DFT results

Within DD-PBE0 on HSE06 geometries, Ta at a substitutional site (Ta(Si)) in c-Si (charge 0, spin 1/2, about D2d symmetry, nucleus: Si with 4 Si at 2.35 to 2.36 Å, 7.71 Å from the atom with the most spin, mean of 8 alike) is found to have an atomic spin population (Voronoi partitioning) of 0.001 electrons.